First-principles data

Task: estimate the r²SCAN+rVV10//rev-vdW-DF2 result for the Cl(ads) layer on Si/Ti-terminated TiSi2(131) (C54 structure with a < b < c) (periodic surface cell of 1.11 square nanometres) (remark: not checked against measurements).
Answer: mean formation energy per adsorbate (0.9 per nm², against Cl2(g)) -3.04 eV, mean formation energy per adsorbate (3.6 per nm², against Cl2(g)) -2.81 eV, mean formation energy per adsorbate (5.4 per nm², against Cl2(g)) -2.63 eV, mean formation energy per adsorbate (9.0 per nm², against Cl2(g)) -2.20 eV and mean formation energy per adsorbate (10.0 per nm², against Cl2(g)) -2.08 eV

Task: estimate the r²SCAN+rVV10//rev-vdW-DF2 result for adsorbed layer of C atoms on Mo(111) (periodic surface cell of 1.2 square nanometres) (remark: the surface itself rearranges).
Answer: mean formation energy per adsorbate (5.8 per nm², against CH4(g) and H2(g)) 1.07 eV, mean formation energy per adsorbate (7.5 per nm², against CH4(g) and H2(g)) 1.06 eV and mean formation energy per adsorbate (8.3 per nm², against CH4(g) and H2(g)) 1.12 eV

Task: estimate the RPBE//rev-vdW-DF2 result for an adlayer of CN on Co/Si-terminated CoSi(100) (1.17 nm² cell) (remark: not checked against measurements; at best metastable in rev-vdW-DF2; a forced packing, past saturation).
Answer: mean formation energy per adsorbate (13.7 per nm², against CH4(g), NH3(g) and H2(g)) 4.12 eV

Q: What does rev-vdW-DF2 give for bromine adatom layer on the HfN(100) surface exposing both hafnium and nitrogen (periodic surface cell of 1.03 square nanometres) (remark: not checked against measurements; the program warned about an electronic state)?
A: The mean formation energy per adsorbate (1.0 per nm², against Br2(g)) is -3.02 eV, the mean formation energy per adsorbate (1.9 per nm², against Br2(g)) is -2.96 eV, the mean formation energy per adsorbate (3.9 per nm², against Br2(g)) is -2.87 eV, the mean formation energy per adsorbate (4.9 per nm², against Br2(g)) is -2.84 eV, the mean formation energy per adsorbate (5.8 per nm², against Br2(g)) is -2.72 eV and the mean formation energy per adsorbate (7.8 per nm², against Br2(g)) is -2.62 eV.

Q: What does RPBE//rev-vdW-DF2 give for adsorbed layer of Br atoms on Si-terminated tetragonal WSi2(112) (periodic surface cell of 1.24 square nanometres) (remark: not checked against measurements; the surface itself rearranges; may be far too high, as forms that rebuild the surface were set aside)?
A: The mean formation energy per adsorbate (10.5 per nm², against Br2(g)) is -0.67 eV.

Q: What does RPBE//rev-vdW-DF2 give for adsorbed layer of Cl atoms on Cu(111) (periodic surface cell of 0.9 square nanometres)?
A: The mean formation energy per adsorbate (1.1 per nm², against Cl2(g)) is -1.53 eV, the mean formation energy per adsorbate (3.3 per nm², against Cl2(g)) is -1.54 eV, the mean formation energy per adsorbate (4.4 per nm², against Cl2(g)) is -1.54 eV, the mean formation energy per adsorbate (5.5 per nm², against Cl2(g)) is -1.52 eV, the mean formation energy per adsorbate (6.7 per nm², against Cl2(g)) is -1.47 eV and the mean formation energy per adsorbate (7.8 per nm², against Cl2(g)) is -1.40 eV.

Q: What does r²SCAN+rVV10//rev-vdW-DF2 give for an adlayer of N(CH3)2 on Al-terminated Al3Ta(110) (1.4 nm² cell) (remark: not checked against measurements; a forced packing, past saturation)?
A: The mean formation energy per adsorbate (6.5 per nm², against CH4(g), NH3(g) and H2(g)) is 1.85 eV.

Task: estimate the r²SCAN+rVV10//rev-vdW-DF2 result for CH3CH(CH3)O(ads) on Ti5Si3(0001), mixed Si–Ti termination (periodic surface cell of 1.44 square nanometres) (remark: not checked against measurements; run without spin, with rev-vdW-DF2's change with spin added; the program warned about an electronic state).
Answer: mean formation energy per adsorbate (5.6 per nm², against CH4(g), H2O(g) and H2(g)) 0.66 eV

Task: estimate the rev-vdW-DF2 result for the CN(ads) layer on HfSi(210) (Si-term., b < c < a) (periodic surface cell of 1.07 square nanometres) (remark: not checked against measurements).
Answer: mean formation energy per adsorbate (0.9 per nm², against CH4(g), NH3(g) and H2(g)) 1.80 eV, mean formation energy per adsorbate (1.9 per nm², against CH4(g), NH3(g) and H2(g)) 1.97 eV, mean formation energy per adsorbate (3.7 per nm², against CH4(g), NH3(g) and H2(g)) 2.01 eV, mean formation energy per adsorbate (5.6 per nm², against CH4(g), NH3(g) and H2(g)) 2.13 eV and mean formation energy per adsorbate (13.1 per nm², against CH4(g), NH3(g) and H2(g)) 3.25 eV

Q: What does r²SCAN+rVV10//rev-vdW-DF2 give for a layer of atomic oxygen adsorbed on the silicon-terminated (10-11) face of hexagonal MoSi2 (periodic surface cell of 1.07 square nanometres) (remark: not checked against measurements; lies above a mixture of thinner and denser layers in rev-vdW-DF2)?
A: The mean formation energy per adsorbate (3.7 per nm², against O2(g)) is -3.70 eV and the mean formation energy per adsorbate (9.4 per nm², against O2(g)) is -3.81 eV.

Task: estimate the optB88-vdW//rev-vdW-DF2 result for W(110) slab with a SiF adsorbate layer (periodic surface cell of 1.14 square nanometres).
Answer: mean formation energy per adsorbate (0.9 per nm², against HF(g), SiH4(g) and H2(g)) -2.72 eV, mean formation energy per adsorbate (2.6 per nm², against HF(g), SiH4(g) and H2(g)) -2.77 eV, mean formation energy per adsorbate (5.3 per nm², against HF(g), SiH4(g) and H2(g)) -2.71 eV, mean formation energy per adsorbate (7.9 per nm², against HF(g), SiH4(g) and H2(g)) -2.62 eV, mean formation energy per adsorbate (8.8 per nm², against HF(g), SiH4(g) and H2(g)) -2.56 eV and mean formation energy per adsorbate (10.5 per nm², against HF(g), SiH4(g) and H2(g)) -2.46 eV

Q: What does rev-vdW-DF2 give for a layer of H adatoms on the N-terminated ε-TaN(10-11) surface (periodic surface cell of 1.12 square nanometres) (remark: not checked against measurements; lies above a mixture of thinner and denser layers in rev-vdW-DF2)?
A: The mean formation energy per adsorbate (10.7 per nm², against H2(g)) is -0.67 eV.

Q: What does RPBE//rev-vdW-DF2 give for CH* on Si-terminated PtSi(011) (axis setting b < a < c) (periodic surface cell of 1.58 square nanometres) (remark: not checked against measurements; the surface itself rearranges; lies above a mixture of thinner and denser layers in rev-vdW-DF2)?
A: The mean formation energy per adsorbate (2.5 per nm², against CH4(g) and H2(g)) is 2.23 eV, the mean formation energy per adsorbate (5.1 per nm², against CH4(g) and H2(g)) is 2.20 eV and the mean formation energy per adsorbate (8.9 per nm², against CH4(g) and H2(g)) is 2.33 eV.

Task: estimate the r²SCAN+rVV10//rev-vdW-DF2 result for an adlayer of NbCp on Si-terminated NbSi2(10-12) (2.05 nm² cell) (remark: not checked against measurements; the surface itself rearranges).
Answer: mean formation energy per adsorbate (2.0 per nm², against Nb(s), CH4(g) and H2(g)) 3.93 eV, mean formation energy per adsorbate (2.4 per nm², against Nb(s), CH4(g) and H2(g)) 4.05 eV, mean formation energy per adsorbate (2.9 per nm², against Nb(s), CH4(g) and H2(g)) 4.22 eV, mean formation energy per adsorbate (3.4 per nm², against Nb(s), CH4(g) and H2(g)) 4.43 eV and mean formation energy per adsorbate (4.9 per nm², against Nb(s), CH4(g) and H2(g)) 5.34 eV

Task: estimate the RPBE//rev-vdW-DF2 result for F-adsorbed γ-TiAl(110), Al-terminated (periodic surface cell of 1.37 square nanometres) (remark: not checked against measurements; the surface itself rearranges; may be far too high, as forms that rebuild the surface were set aside).
Answer: mean formation energy per adsorbate (23.4 per nm², against F2(g)) -4.03 eV

Task: estimate the RPBE//rev-vdW-DF2 result for EtCp/Rh(111) (periodic surface cell of 1.01 square nanometres) (remark: not checked against measurements).
Answer: mean formation energy per adsorbate (1.0 per nm², against CH4(g) and H2(g)) 7.28 eV, mean formation energy per adsorbate (2.0 per nm², against CH4(g) and H2(g)) 7.38 eV and mean formation energy per adsorbate (3.0 per nm², against CH4(g) and H2(g)) 7.93 eV